CsK2Bi (Fm-3m) by r²SCAN+rVV10 => energy above the convex hull 0.0 meV per atom, cohesive energy per atom 1.84 eV per atom, mass per unit volume 4.26 g/cm^3, SOC-corrected formation energy -0.536 eV per atom
monoclinic Au3Ag4Pd2 (No. 12) by r2SCAN => Bader partial charge averaged over Pd sites -0.05 e, Bader partial charge averaged over Ag sites 0.19 e, Bader partial charge averaged over Au sites -0.22 e
monoclinic (NH4)2C8O4F4 (No. 12) by r²SCAN+rVV10 => elastic stiffness constant C46 0.4 GPa
BaSr2Ga2Ge2 (Immm) by r2SCAN => electric field gradient Vzz at Ba 5.73 ×10²¹ V/m², EFG asymmetry parameter η at the Ba site 0.81, absolute value of the nuclear quadrupole coupling constant of barium 32.7 MHz, highest NQR transition frequency for Ba 18.1 MHz, electric field gradient Vzz at Sr 0.12 ×10²¹ V/m², EFG asymmetry parameter η at the Sr site 0.06